First-principles data

Task: estimate the BEEF-vdW on rev-vdW-DF2 geometries result for an ordered monolayer of the thiol C6HF5S (R-SH → RS* + ½ H2, R = pentafluorophenyl) on bare Cu(111) (remark: not checked against measurements; without the metal adatoms that real thiolates bind; a small difference, which magnifies errors).
Answer: reaction energy per added molecule (on going from 2.60 to 3.04 per nm², negative if favourable) -1.5 eV and reaction energy per added molecule (on going from 3.04 to 3.64 per nm², negative if favourable) 0.1 eV

Q: What does r2SCAN give for the 8 non-hydroxyl O atoms (those within 4 Å of the defect) at interstitial H (charge +1; as a hydroxyl; nearest metals In at 2.7 Å, In at 2.8 Å, Zn at 2.9 Å, In at 3.2 Å and In at 3.6 Å) in low-density amorphous structure of InGaZnO4 at 4.75 grams per cubic centimetre (remark: not checked against measurements; a learned potential made the glass; includes a lasting rearrangement of the glass; without the cell's charged background, about 0.2 eV higher per unit of positive charge)?
A: The mean initial-state O 1s binding-energy shift (relative to the same atoms without the defect) is 0.14 eV.

Q: What does r2SCAN+rVV10 give for the etch step *ReO + *O → ReO2(g) (the Re is an adatom, and takes O from the terrace) on Re(0001) at a terrace loading of 3.8 O/nm² (1.05 nm² surface cell) (remark: not checked against measurements; the open-shell product is less sure)?
A: The overall barrier (largest rise from any state to a later one, desorption included) is 5.82 eV.

Task: estimate the LDA result for tetragonal (P42/nmc) ZrO2 with Ge on 6.25% of the cation sites (clamped to the polar phase's (111) plane at -2% biaxial strain, in its own lowest orientation, one quasi-random Zr30Ge2O64 cell) (remark: the same calculation in r2SCAN+rVV10 missed its lab check).
Answer: mean static permittivity (at fixed strain) 36.3, static permittivity normal to the film (at fixed strain, with its fourfold axis at about 55° to the film's normal) 44.9, lowest principal static permittivity (at fixed strain) 20.1, middle principal static permittivity (at fixed strain) 34.1 and highest principal static permittivity (at fixed strain) 54.7

Task: estimate the r2SCAN with HSE06 band edges result for Ni_Ga in beta-gallium(III) oxide [C2/m, no. 12] (Wyckoff position 4i, 6-fold coordinated by O, average bond length 2.00 Å) (remark: such peaks were too low in GaN; this method missed its lab check on levels).
Answer: emission peak if radiative (hole capture at charge -1) 1.41 eV

Q: What does BEEF-vdW on rescaled rev-vdW-DF2 geometries give for Mo substituting for one Nb atom at a depth of 4.1 Å in Si-terminated NbSi2(10-12) (remark: the same calculation in rev-vdW-DF2 missed its lab check on pure metals)?
A: The substitution energy (Mo taken from solid Mo, Nb returned to solid Nb) is 0.30 eV.

Q: What does PBEsol + defect scattering theory give for F_i in RhAl (rhodium aluminide) [Pm-3m, no. 221] (remark: not checked against measurements)?
A: The residual resistivity in the dilute limit is 7.67 μΩ cm per at.%.

Q: What does r2SCAN+rVV10//rev-vdW-DF2 give for the elementary step CHC* → CH* + C* over Ru(0001) in the presence of 3.9 preadsorbed O* per nm² (surface cell area 1.02 nm²) (remark: the same calculation in rev-vdW-DF2 missed its lab check on clean surfaces' barriers)?
A: The activation barrier from the adsorbed reactant is 1.30 eV, the reverse activation barrier from the separately adsorbed products is 1.02 eV and the energy of the transition state less that on the clean surface, both relative to the gas is 0.97 eV.

Task: estimate the binary-encounter-Bethe (BEB) theory on Hartree-Fock orbitals with an ωB97M-V threshold result for gaseous MoI3 (name: molybdenum triiodide) (remark: not checked against measurements; its ionization threshold is unsure; Hartree-Fock's electronic state may differ from DFT's).
Answer: peak total electron-impact ionization cross section 19.9 Å² and electron energy at the peak of the ionization cross section 56 eV

Task: estimate the rev-vdW-DF2 result for NH2NH adsorbed on HfN(100) exposing both Hf and N atoms (remark: the program warned about an electronic state).
Answer: shortest bond from adsorbate N to surface Hf 2.14 Å, longest N-H bond length within the adsorbate 1.03 Å and N-N bond length within the adsorbate 1.45 Å

Q: What does r2SCAN on r2SCAN+rVV10 geometries give for a surface Ru atom (bonded to 6 Al and 4 Ru, and to S of the adsorbate; 0.1 Å above the adsorbate-free surface's top heavy atom; one of 2 alike) beside adsorbed atomic S on bare RuAl(110) surface (coverage = 1.00/nm2)?
A: The Bader charge of Ru (ground state) is -1.36 e and the Bader charge of Ru (with the core hole, counting its charge) is -1.30 e.

Q: What does transition-state theory on rev-vdW-DF2//r2SCAN+rVV10 give for the reaction ZrCp(NMe2)3 → C11H22N3Zr* + H* (by C-H scission; ZrCp(NMe2)3 = (cyclopentadienyl)tris(dimethylamido)zirconium) on bare W(110) surface (surface cell area 1.13 nm², p = 10 Pa) (remark: this method missed its lab check on sticking probabilities; assumes that the H is carried off; crowded by its periodic images; the adsorbed molecule has a nearly broken bond)?
A: The log10 of the net rate per site in s⁻¹, ignoring competing reactions (150 °C) is 2.5, the log10 of the net rate per site in s⁻¹, ignoring competing reactions (250 °C) is 3.8, the log10 of the net rate per site in s⁻¹, ignoring competing reactions (350 °C) is 4.1 and the log10 of the net rate per site in s⁻¹, ignoring competing reactions (450 °C) is 4.1.

Task: estimate the ωB97M-V//r2SCAN+rVV10 result for CH4/Si(111):H, with each top-layer Si bonded to a single H (0.87 intact molecules per nm²) (remark: not checked against measurements).
Answer: adsorption energy (negative if bound) -0.11 eV

Q: What does r2SCAN give for V3B2 [P4/mbm, no. 127] (at the r2SCAN equilibrium geometry)?
A: The mean Fermi velocity is 4.65 ×10⁵ m/s.

Q: What does ωB97X-D3(BJ) give for the product complex of the gas-phase ligand exchange AlF3 + BCl3 → AlClF2 + BCl2F (singlet)?
A: The entropy at 298 K and 1 bar relative to the separated reactants is -147.9 J/(mol K), the Al-Cl distance (additional bond between the two reactants) is 2.21 Å, the Al-Cl Mayer bond order (additional bond between the two reactants) is 0.79, the F-B distance (additional bond between the two reactants) is 1.50 Å, the F-B Mayer bond order (additional bond between the two reactants) is 0.69 and the total Hirshfeld charge on the first reactant's atoms is 0.04 e.

Q: What does LC-ωPBE-D3(BJ)/SMD//B3LYP-D4 with no outer waters and a literature proton hydration energy give for the aqueous half-reaction [Cu(SO4)2(H2O)4]²⁻ + e⁻ ⇌ [Cu(SO4)2]³⁻ + 4 H2O (ligand, in any protonation state: sulfate) (remark: the same calculation in ωB97M-V/SMD missed its lab check; the method's mean absolute error on like measurements is 0.44 V)?
A: The standard reduction potential vs SHE is 0.37 V.